Calculated properties

With PBE, we obtain for the (101) surface of L10 NiFe [P4/mmm] (16.5 Å film) an avg. NN distance rNN of 2.492 Å, a film thickness (nucleus to nucleus) of 14.35 Å and a minimum nearest-neighbour distance of 2.474 Å. Calculations on Co5 Ni4 Pd1 [P3m1, #156] with SevenNet-l3i5 (machine-learned potential) yield a ΔHf of 0.03 eV/atom. With PBE, we obtain for the (100) surface of Ba1 Ni1 S2 [P4/nmm, #129] (4.4 Å slab) a specific surface energy of 0.56 J/m². Calculations on the (010) surface of TaNbAsP [Pc] (9.6 Å film) with r2SCAN yield a specific surface energy of 1.97 J/m². With PBE, we obtain for the (11-20) surface of In2PSb [P3m1] (4.4 Å film) an EA of 3.58 eV. With PBEsol, we obtain for F4 Mg1 N4 Sc4 Zn1 [F-43m, #216] a computed energy band gap of 1.79 eV. With PBEsol+SOC, we obtain for a Zr dopant on an Y site (Zr_Y) in B1 YN (doped with 25% zirconium) (remark: doubtful) a total spin magnetic moment of the cell of 0.184 Bohr magnetons and a maximum spin magnetic moment on a single atom of 0.061 Bohr magnetons. Calculations on the (010) surface of Fe1 S1 Te1 [Pmn2_1, #31] (4.9 Å slab) with r2SCAN (remark: doubtful) yield a WF of 5.11 eV. Calculations on As2 B6 N3 P1 [P31m, #157] with LDA yield a mean atomic volume of 9.2 Å^3/atom. Calculations on Co1 Fe2 Mn1 [P4mm, #99] with PET-OMat-S (machine-learned potential) yield a ΔHf of 0.00 eV/atom. With r2SCAN, we obtain for perovskite CaMnO3 [Pnma, #62] (remark: not the ground state) a maximum spin magnetic moment on a single atom of 2.803 Bohr magnetons. In experiments on CaMnO3 (Pnma), the ordered moment is 2.6 μB (perovskite, for Mn, neutron diffraction). With r2SCAN, we obtain for the (010) surface of Al5 Au1 Cu4 [Cm, #8] (4.1 Å slab) a specific surface energy of 1.28 J/m².